Ga_Ti in a-Ti42C17N41, mean over sites
functional: RPBE on r2SCAN geometries
remark: not checked against measurements; a learned potential made the glass; sites were chosen for an easy hop of the host's atom
binding energy to a neighbouring Ti vacancy (positive if they attract): 0.30 eV